When MoSn2 [No. 180] is calculated with DFT-r2SCAN, the volume is 19.5 Å³/atom.
When MnB2ZrO6 [R-3] (on the lattice of MgB2ZrO6) is calculated with DFT-PBE, the avg. NN distance rNN is 1.533 Å and the mean bond length between the Mn site and its 6 nearest neighbours is 2.176 Å.